Simulation summary

Crystal & Case & Method & Remark & Result \\
\hline
densified form of amorphous SiO2 & reaction Si-O + H2 → Si-H + H-O of one molecule with one Si-O bond, at one 1.63 Å bond picked as typical, with the attacked Si bonded to 4 O, and the leaving O to 2 Si at an angle of 131° to the bond, before the molecule comes & r2SCAN+rVV10 & the glass is a bond-switching model & Bader charge on the attacked Si atom 3.26 e; Bader charge of the leaving oxygen -1.63 e \\
non-crystalline SiC hydrogenated to 42 at.% H (cell formula Si40C44H60) & reaction Si-CH3 + HBr → Si-Br + CH4 of one molecule with one Si-CH3 bond, at one 1.86 Å bond picked as typical, with the attacked Si bonded to 4 C, and the leaving C to 3 H and 1 Si at angles of 107°, 113° and 114° to the bond, before the molecule comes & r2SCAN+rVV10 & the glass is a bond-switching model & Bader charge on the attacked Si atom 2.75 e; Bader charge of the leaving carbon -0.76 e \\
amorphous SiOCN containing 11 atomic percent hydrogen (modeled as Si40O40N18C10H14) & reaction Si-O + HBr → Si-Br + H-O of one molecule with one Si-O bond, at one 1.63 Å bond picked for a low transition state, with the attacked Si bonded to 4 O, and the leaving O to 2 Si at an angle of 144° to the bond, in the product & r2SCAN+rVV10 & the glass is a bond-switching model & Bader charge on the attacked Si atom 3.14 e; Bader charge of the leaving oxygen -1.47 e; q_Bader(Br of the molecule) -0.69 e; atoms-in-molecules (AIM) net charge of the transferred hydrogen 0.64 e \\
amorphous silicon oxycarbide with 9% C and no H (modelled as Si42C10O64) & reaction Si-O + HBr → Si-Br + H-O of one molecule with one Si-O bond, at one 1.67 Å bond picked as typical, with the attacked Si bonded to 3 O and 1 C, and the leaving O to 2 Si at an angle of 131° to the bond, before the molecule comes & r2SCAN+rVV10 & the glass is a bond-switching model & Bader charge on the attacked Si atom 3.09 e; Bader charge of the leaving oxygen -1.62 e \\